DFT results

ZrCp(NMe2)3 adsorbed on bare Si(100), with buckled dimers (p(2×2)), undissociated, 0.85 molecules/nm² by RPBE-D3//r2SCAN+rVV10 (remark: the same calculation in r2SCAN+rVV10 missed its lab check; partly dissociated, with a bond stretched by over 18%) -> ΔE_ads (negative means binding) -2.81 eV
MeOH adsorbed on fluorinated α-Al2O3(0001), with 15.3 bridging F per nm², undissociated, 0.73 molecules/nm² by HSE06-D3//r2SCAN+rVV10 (remark: not checked against measurements) -> ΔE_ads (negative means binding) -0.23 eV
SiMe3(NHSiMe3) adsorbed on bare amorphous InGaZnO4, coverage 0.86 per nm², intact by HSE06-D3//r2SCAN+rVV10 (remark: not checked against measurements; one small patch, and a learned potential made the glass; a bond of the surface opens) -> ΔE_ads (negative means binding) -2.36 eV
SiCl4 adsorbed on Si-terminated IrSi(011) (axes b < a < c) by rev-vdW-DF2 (remark: this method missed its lab check) -> binding energy to the surface (negative if bound) -0.44 eV, formation energy w.r.t. HCl(g) + SiH4(g) + H2(g) -3.59 eV